SiH2Cl2 adsorbed on Si-terminated MnP-type RhSi(011) (axes b < a < c) precovered with 4.4 CH2CHCH2 per nm² (1.58 nm² cell) was studied in rev-vdW-DF2, where its Cl-Si bond length of the adsorbed species equals 2.06 angstrom and its Si-H bond length of the adsorbed species equals 1.48 angstrom.
Within rev-vdW-DF2, SiCl4 at the Si-terminated (111) surface of CoSi2 precovered by 0.7 iPr-dad per nm² (1.49 nm² cell, iPr-dad: 1,4-diisopropyl-1,4-diazabutadiene) is found to have a Cl-Si bond length of the adsorbed species of 2.04 angstrom.
Within rev-vdW-DF2, SiHCl3 adsorbed on Si-terminated PtSi(011) (axes b < a < c) precovered with 6.3 Cl per nm² (1.58 nm² cell) is found to have a Cl-Si bond length of the adsorbed species of 2.05 angstrom and a Si-H bond length of the adsorbed species of 1.48 angstrom.
SiCl4 adsorbed on Si-terminated NbSi2(10-12) precovered with 6.5 CH3 per nm² (1.53 nm² cell) was studied in rev-vdW-DF2 (remark: the surface itself rearranges; may include a further rebuilding of the surface), where its Cl-Si bond length of the adsorbed species equals 2.04 angstrom.